First-principles data

r2SCAN meta-GGA gives FePt₃ (P6₃/mmc) (remark: metallic, and in good metals electrons carry most of the heat) a B/G of 3.33, a longitudinal acoustic velocity of 4.35 km s⁻¹, a transverse wave speed c_T of 2.01 km s⁻¹, an average acoustic velocity of 2.27 km s⁻¹, a Debye temperature of 275 K and a theoretical minimum κ_L of 0.77 W/m-K. r2SCAN meta-GGA gives RbCaCuH₄ (P2₁/m) a B/G of 1.91, a longitudinal acoustic velocity of 3.72 km s⁻¹, a transverse wave speed c_T of 2.06 km s⁻¹, an average acoustic velocity of 2.30 km s⁻¹, a Debye temperature of 276 K and a theoretical minimum κ_L of 0.71 W/m-K. r2SCAN meta-GGA gives Mg₃Au₅ (P4/mmm) (remark: metallic, and in good metals electrons carry most of the heat) a B/G of 4.01, a longitudinal acoustic velocity of 3.32 km s⁻¹, a transverse wave speed c_T of 1.44 km s⁻¹, an average acoustic velocity of 1.62 km s⁻¹, a Debye temperature of 186 K and a theoretical minimum κ_L of 0.51 W/m-K. r2SCAN meta-GGA gives MgFe₃C (R3̄m) (remark: metallic, and in good metals electrons carry most of the heat) a B/G of 1.57, a longitudinal acoustic velocity of 6.73 km s⁻¹, a transverse wave speed c_T of 3.95 km s⁻¹, an average acoustic velocity of 4.38 km s⁻¹, a Debye temperature of 571 K and a theoretical minimum κ_L of 1.6 W/m-K. r2SCAN meta-GGA gives Ce₃ThO₈ (Pm3̄m) a B/G of 2.41, a longitudinal acoustic velocity of 6.16 km s⁻¹, a transverse wave speed c_T of 3.18 km s⁻¹, an average acoustic velocity of 3.57 km s⁻¹, a Debye temperature of 443 K and a theoretical minimum κ_L of 1.2 W/m-K. r2SCAN meta-GGA gives Ca₂MgRh₄Ge₃ (P4̄m2) (remark: metallic, and in good metals electrons carry most of the heat) a B/G of 2.92, a longitudinal acoustic velocity of 5.04 km s⁻¹, a transverse wave speed c_T of 2.44 km s⁻¹, an average acoustic velocity of 2.74 km s⁻¹, a Debye temperature of 312 K and a theoretical minimum κ_L of 0.80 W/m-K. r2SCAN meta-GGA gives Y₄CoZn (C2/c) (remark: metallic, and in good metals electrons carry most of the heat) a B/G of 2.39, a longitudinal acoustic velocity of 3.87 km s⁻¹, a transverse wave speed c_T of 2.00 km s⁻¹, an average acoustic velocity of 2.24 km s⁻¹, a Debye temperature of 226 K and a theoretical minimum κ_L of 0.50 W/m-K. r2SCAN meta-GGA predicts that MnPd₅In₂ (Fmmm) (remark: metallic, and in good metals electrons carry most of the heat) has a B/G of 3.30, a longitudinal acoustic velocity of 4.41 km s⁻¹, a transverse wave speed c_T of 2.05 km s⁻¹, an average acoustic velocity of 2.31 km s⁻¹, a Debye temperature of 272 K and a theoretical minimum κ_L of 0.74 W/m-K. r2SCAN meta-GGA gives Ir3Ge4 (C2/m) (remark: metallic, and in good metals electrons carry most of the heat) a B/G of 2.80, a longitudinal acoustic velocity of 4.29 km s⁻¹, a transverse wave speed c_T of 2.11 km s⁻¹, an average acoustic velocity of 2.37 km s⁻¹, a Debye temperature of 272 K and a theoretical minimum κ_L of 0.70 W/m-K. r2SCAN+U predicts that Ba₂MnTaO₆ (C2/c) has a B/G of 1.74, a longitudinal acoustic velocity of 5.90 km s⁻¹, a transverse wave speed c_T of 3.37 km s⁻¹, an average acoustic velocity of 3.74 km s⁻¹, a Debye temperature of 469 K and a theoretical minimum κ_L of 1.2 W/m-K. r2SCAN meta-GGA predicts that TiV₂O₇ (Pa3̄) has a B/G of 1.75, a longitudinal acoustic velocity of 6.57 km s⁻¹, a transverse wave speed c_T of 3.74 km s⁻¹, an average acoustic velocity of 4.15 km s⁻¹, a Debye temperature of 494 K and a theoretical minimum κ_L of 1.2 W/m-K. r2SCAN meta-GGA predicts that FeRh₄Ge₂ (R3̄m) (remark: metallic, and in good metals electrons carry most of the heat) has a B/G of 2.43, a longitudinal acoustic velocity of 5.59 km s⁻¹, a transverse wave speed c_T of 2.88 km s⁻¹, an average acoustic velocity of 3.23 km s⁻¹, a Debye temperature of 395 K and a theoretical minimum κ_L of 1.1 W/m-K.